Calculated properties

- CdZn3SeTe3 in R3m, at 4 GPa: r2SCAN change in cell volume -6.597 %